DFT results

We ran r2SCAN+rVV10 + SOC on coplanar P_Se–V_Se defect pair in 2D 2H-WSe₂ (free-standing monolayer) (remark: such values missed their lab check) and found that its (0/1−) thermodynamic transition level above the valence band edge is 0.37 eV, its (0/1−) thermodynamic transition level below the conduction band edge is 1.04 eV and its ε(0/-1) − E_vac is -4.72 eV. When As on Si's site next to C on Si's site in diamond cubic Si (Fd-3m) (in its lowest form at each charge) is calculated with HSE06 hybrid DFT (remark: the pair may not be bound), the Ω_rel at q = 0 is -16.2 Å³, the biaxial strain coefficient of the formation energy, (001) plane, tensile strain positive, charge state q = 0 is 124 meV/%, the strain derivative of the defect formation energy for uniaxial stress along [110] (tensile strain positive), charge state 0, minimum over defect orientations is 3 meV/% and the highest slope of formation energy vs. tensile strain among defect orientations, uniaxial stress along [110], charge 0 is 114 meV/%. When LiRhIn2 (Fm-3m) is calculated with r2SCAN meta-GGA (remark: not checked against measurements), the λ is 0.373, the transport electron-phonon coupling constant λ_tr is 0.383 and the logarithmic average phonon frequency ω_log is 11.5 meV. We ran r2SCAN-D4//ωB97X-D3(BJ) on the gas-phase ion-pair formation e⁻ + HfBr(NMe2)3 → HfBr(NMe2)2⁺ + NMe2⁻ + e⁻ (remark: not checked against measurements) and found that its thermochemical threshold E_th(0 K) is 9.56 eV. We ran HSE06 ΔSCF on an N atom (bonded to 2 Si at 1.66 to 1.68 Å with an angle of 88°; 0.0 Å from the defect's centre; 1.3 Å into the amorphous Si3N4 from the interface) at an N dangling bond (backed by two Si) (charge -1; 1.3 Å into the amorphous Si3N4 from the interface) in a stack of SiO₂ on the Si₃N₄ substrate in model 2 (remark: atoms' shifts narrowly missed their lab check; one small model of the interface) and found that its E_B(N 1s, with defect) − E_B(N 1s, same atom without defect) is -2.81 eV. We ran r2SCAN+rVV10 on Ti-site-substituted SrTiO₃ in the perovskite structure (1 Hf per 4 f.u.) (P1 symmetry, relaxed to zero stress) (remark: not checked against measurements; its symmetry isn't settled) and found that its relative contribution of O orbitals to the VB edge is 0.98 and its Ti character of the CBM is 0.95. We ran G0W0@r2SCAN + r2SCAN relaxation energies on the point defect Ge_Nb in B-Nb₂O₅ (C2/c) (remark: the host's gap is unsure; the carriers probably lie mostly on the host's atoms; not converged with the cell's size; not checked against measurements) and found that its (0/1−) thermodynamic transition level above the valence band edge is 0.74 eV. When the P21/c monoclinic phase of HfO₂ with Pb dopants at 9.38% of cation sites and charge-neutralizing O vacancies at 4.69% of sites (zero pressure, one Hf₂₉Pb₃O₆₁ SQS) is calculated with r2SCAN+rVV10, the monoclinic β angle is 98.1 degrees and the cell volume per cation is 34.47 Å³.